* bare TiN(100) slab, reaction benzaldehyde → C7H5O* + H* (by C-H scission, with the H going to the surface's N), 1.16 nm² of surface per supercell: r2SCAN+rVV10 H-N distance at the transition state (a bond that the reaction forms) 1.24 Å, C-H distance at the transition state (a bond that the reaction breaks) 1.49 Å, lower bound on the transition state's imaginary frequency 1238 cm-1
* β-Si3N4(0001) slab carrying 6.0 OH and 6.0 NH surface groups per nm², reaction O-H* + Ru(EtCp)(NC4H4) → O-Ru(EtCp)* + pyrrole (Ru(EtCp)(NC4H4) = (ethylcyclopentadienyl)(pyrrolyl)ruthenium), 1.50 nm² of surface per supercell: r2SCAN+rVV10 (remark: the slab has a lower form) H-N distance at the transition state (a bond that the reaction forms) 1.02 Å, Ru-O distance at the transition state (a bond that the reaction forms) 2.74 Å, O-H distance at the transition state (a bond that the reaction breaks) 2.05 Å, Ru-N distance at the transition state (a bond that the reaction breaks) 2.55 Å, Ru-C distance at the transition state (a bond that the reaction breaks, shortest of 4) 2.21 Å, Ru-C distance at the transition state (a bond that the reaction breaks, longest of 4) 2.35 Å
* a-HfO2 with a surface OH coverage of 6.7 per nm², reaction C6H6N* + H2 → aniline + H* at a full inhibitor layer of aniline (bound by aniline + OH* → C6H6N* + H2O; 4.2 per nm²), 1.19 nm² of surface per supercell: r2SCAN+rVV10 (remark: one patch of a glass that a learned potential made) H-N distance at the transition state (a bond that the reaction forms) 1.20 Å, H-Hf distance at the transition state (a bond that the reaction forms) 2.06 Å, H-H distance at the transition state (a bond that the reaction breaks) 1.17 Å, N-Hf distance at the transition state (a bond that the reaction breaks) 2.29 Å, lower bound on the transition state's imaginary frequency 721 cm-1, zero-point correction to the transition-state energy (relative to the separated reactants) 0.12 eV